Simulation summary

* Cu_Hf point defect in suspended monolayer 1T-HfS₂: r2SCAN+rVV10 (remark: a lower bound, as the guest's own compounds aren't counted; not checked against measurements) formation energy when neutral (Hf-rich, with Cu from fcc Cu) 7.06 eV, formation energy when neutral (S-rich, with Cu from fcc Cu) 1.86 eV
* AlCl₃ + (CH₃)₃CNH₂ → Al((CH₃)₃CNH)Cl₂ + HCl (protonolysis, gas phase): ωB97M-V//ωB97X-D3(BJ) reaction enthalpy at 298 K 51.9 kJ/mol, Gibbs energy of reaction at 100 °C and 1 bar 60.2 kJ/mol, Gibbs energy of reaction at 200 °C and 1 bar 63.0 kJ/mol, Gibbs energy of reaction at 300 °C and 1 bar 65.9 kJ/mol, Gibbs energy of reaction at 400 °C and 1 bar 68.7 kJ/mol